DFT results

With DFT (r2SCAN), we obtain for Au9Sn (100) (C2/m, No. 12) (18.6 Å film) a N(E) within ~0.2 eV of EF of 0.297 states/eV per atom.